Task: estimate the HSE result for TiV3 (No. 129) (remark: doubtful: it includes the strain energy of another functional's geometry).
Answer: ΔEf 0.1 eV atom⁻¹

Q: What does PBEsol+DMFT give for the Co_Ni defect (site 3 of 5) in AlAs3Ni12 (No. 123) (8.33% Co substitution)?
A: The largest screened d-shell local moment in the paramagnetic phase is 0.409 Bohr magnetons and the largest instantaneous d-shell magnetic moment is 1.479 Bohr magnetons.